First-principles data

| Formula | Symmetry | Functional | Remark | net magnetization [μ_B/atom] |
|---|---|---|---|---|
| Cl5 Nb1 Rb2 S1 | I4mm, tetragonal | r2SCANh | - | 0.00 |
| SrYMn2O6 | Pmc21 | r2SCAN meta-GGA | - | 0.70 |
| Al1 I6 V1 | C2/m, monoclinic | r2SCAN+rVV10 | - | 0.00 |
| Ga2 Sr1 Zn2 | I4/mmm, tetragonal | r2SCAN meta-GGA | - | 0.00 |
| Ge1 Li2 Se4 Zn1 | I-4, tetragonal | r2SCAN+rVV10 | - | 0.00 |
| Bi1 Br1 Gd4 O4 | Cmmm, orthorhombic | r2SCAN+rVV10 | - | 0.00 |
| Be1 Co1 Zr4 | I422, tetragonal | r2SCAN meta-GGA | the magnetic order is undecided | 0.03 |
| Ga2 H1 Ho3 Mg3 Rh1 | Amm2, orthorhombic | r2SCAN meta-GGA | 4f moments left out | 0.00 |
| Ge2 O6 Pt1 | P42/mnm, tetragonal | r2SCAN+rVV10 | - | 0.00 |
| Cu1 Nd1 Sb2 | P4/nmm, tetragonal | r2SCAN meta-GGA | 4f moments left out | 0.00 |
| NaBeF3 (sodium trifluoroberyllate) | Pm-3m, cubic | r2SCAN meta-GGA | - | 0.00 |
| Al2 Er3 Ni1 Si3 | Amm2, orthorhombic | r2SCAN meta-GGA | 4f moments left out | 0.00 |